{"compound": "5L-WS2 in the AbA-BcB-AbA-BcB-AbA configuration", "system": "atomic planes listed from the bottom, A/B/C for anions and a/b/c for cations", "method": "optB86b-vdW", "remark": "not checked against measurements", "valence band maximum relative to the vacuum above [eV]": -5.294, "conduction band minimum relative to the vacuum above [eV]": -4.179}
{"compound": "Si0.5Ge0.5(100)(2×1) with one F per dimer atom", "system": "etch step (*Ge)(*GeF)(*Si)SiF → the surface without it + SiF2(g) (SiF2 leaving, with its neighbour's F), four-coordinate silicon site, initial bond distances 1.59 Å to fluorine, 2.36 Å to silicon, 2.39 and 2.47 Å to germanium, 1.22 nm² cell", "method": "RPBE//r2SCAN+rVV10", "remark": "r2SCAN+rVV10 missed its lab check on barriers; for the first to leave a perfect terrace; one random arrangement of the alloy; other bonds change too; the products lie above the transition state; the saddle covers only part of the step; the saddle may be that of another motion", "overall barrier (largest rise from any state to a later one, desorption included) [eV]": 2.36}